{"compound": "Ag4CuAl5", "space_group": "P-6m2", "method": "MACE-MPA-0 (machine-learned potential)", "bulk modulus B_0 [GPa]": 80}
{"compound": "NaAlPoTe", "space_group": "Ima2, orthorhombic", "method": "PET-MAD-S 1.6 (machine-learned potential)", "bulk modulus B_0 [GPa]": 23}
{"compound": "ScPtGa", "space_group": "P63/mmc, hexagonal", "method": "GGA-PBEsol", "bulk modulus B_0 [GPa]": 137}
{"compound": "SrAs2", "space_group": "P21/m", "method": "PET-OMat-S (machine-learned potential)", "bulk modulus B_0 [GPa]": 40}
{"compound": "Ag2PAsO6", "space_group": "P-1, triclinic", "method": "GGA-PBEsol", "bulk modulus B_0 [GPa]": 86}
{"compound": "RuAl7", "space_group": "Pmmm, orthorhombic", "method": "PET-OMAD-S (machine-learned potential)", "bulk modulus B_0 [GPa]": 103}
{"compound": "LaY3Te4F4", "space_group": "P2/m, monoclinic", "method": "GGA-PBEsol", "bulk modulus B_0 [GPa]": 59}
{"compound": "LiYAuAl", "space_group": "F-43m, cubic", "method": "GGA-PBEsol", "bulk modulus B_0 [GPa]": 89}
{"compound": "HfTaNiSi3", "space_group": "Amm2, orthorhombic", "method": "MACE-MPA-0 (machine-learned potential)", "bulk modulus B_0 [GPa]": 145}
{"compound": "Sr4Ga6O12Te", "space_group": "I-43m, cubic", "method": "LC-ωPBE", "bulk modulus B_0 [GPa]": 84}
{"compound": "NaSrSeCl", "space_group": "R3m, rhombohedral", "method": "GGA-PBEsol", "bulk modulus B_0 [GPa]": 24}
{"compound": "Ca3Al2Te6", "space_group": "R3, rhombohedral", "method": "MACE-MPA-0 (machine-learned potential)", "bulk modulus B_0 [GPa]": 16}
{"compound": "InGa3Te2S2", "space_group": "P3m1, trigonal", "method": "rVV10", "bulk modulus B_0 [GPa]": 29}
{"compound": "Ti2MnB2", "space_group": "Cmmm, orthorhombic", "method": "SevenNet-0 (machine-learned potential)", "bulk modulus B_0 [GPa]": 267}
{"compound": "NaK2I3", "space_group": "P-3m1, trigonal", "method": "PET-OMat-S (machine-learned potential)", "bulk modulus B_0 [GPa]": 12}
{"compound": "HfMo2SiC4", "space_group": "P3m1, trigonal", "method": "SevenNet-l3i5 (machine-learned potential)", "remark": "doubtful: it relaxed to a cell whose proportions differ from the given one's by over 8%", "bulk modulus B_0 [GPa]": 201}
{"compound": "LiCu3", "space_group": "Pmm2, orthorhombic", "method": "PET-MAD-S 1.6 (machine-learned potential)", "bulk modulus B_0 [GPa]": 98}
{"compound": "Fe6AlGe", "space_group": "P4/mmm, tetragonal", "method": "PET-OMat-S (machine-learned potential)", "bulk modulus B_0 [GPa]": 138}
{"compound": "Li2SrSe2", "space_group": "P-3m1", "method": "GGA-PBEsol", "bulk modulus B_0 [GPa]": 39}
{"compound": "MgAl2SnO6", "space_group": "R3, rhombohedral", "method": "MACE-MPA-0 (machine-learned potential)", "bulk modulus B_0 [GPa]": 178}
{"compound": "La2ZnAgGe2", "space_group": "P-6m2, hexagonal", "method": "MACE-MPA-0 (machine-learned potential)", "bulk modulus B_0 [GPa]": 64}
{"compound": "Ti2Ni2GeSi", "space_group": "R3m, rhombohedral", "method": "GGA-PBEsol", "bulk modulus B_0 [GPa]": 166}
{"compound": "SrCaNCl", "space_group": "P-6m2, hexagonal", "method": "GGA-PBEsol", "bulk modulus B_0 [GPa]": 58}
{"compound": "MgCdO2", "space_group": "Pmmn", "method": "GGA-PBEsol", "bulk modulus B_0 [GPa]": 149}
{"compound": "InGa5Al2O12", "space_group": "P1", "method": "GGA-PBEsol", "bulk modulus B_0 [GPa]": 188}
{"compound": "Mg3TiIr4", "space_group": "P4/mmm, tetragonal", "method": "GGA-PBEsol", "bulk modulus B_0 [GPa]": 180}
{"compound": "TaMoRu3Pt3", "space_group": "P-6m2, hexagonal", "method": "GGA-PBEsol", "bulk modulus B_0 [GPa]": 313}
{"compound": "CsY2TlS4", "space_group": "P-6m2", "method": "MACE-MPA-0 (machine-learned potential)", "bulk modulus B_0 [GPa]": 41}
{"compound": "Nb3Ru6Mn2Fe", "space_group": "Immm, orthorhombic", "method": "PET-OMat-S (machine-learned potential)", "bulk modulus B_0 [GPa]": 221}
{"compound": "Pt4AlGe3", "space_group": "Pm, monoclinic", "method": "r2SCAN meta-GGA", "bulk modulus B_0 [GPa]": 166}
{"compound": "YAlIn2N4", "space_group": "P-42m, tetragonal", "method": "PET-OMat-S (machine-learned potential)", "bulk modulus B_0 [GPa]": 129}
{"compound": "KSrMg4", "space_group": "F-43m, cubic", "method": "PET-OMAD-S (machine-learned potential)", "bulk modulus B_0 [GPa]": 21}